rhombohedral BiSbSTe<sub>2</sub> in R3m
functional: r2SCAN+D3(BJ)
calculated E<sub>gap</sub>: 0.65 eV

cubic Na<sub>3</sub>AsSe<sub>3</sub> in P2<sub>1</sub>3, point defect Si<sub>As</sub>, 1 in 4
functional: PBE+D3
remark: doubtful: it includes the strain energy of another functional's geometry
substitution energy E<sub>sub</sub>: 0.13 eV